Task: estimate the vdW-DF result for Y2C3N6 [R-3c].
Answer: calculated band gap 3.99 eV

Task: estimate the PBEsol result for Fe2AgGa3 [#123] (remark: without LO-TO splitting).
Answer: top optical phonon 251 cm⁻¹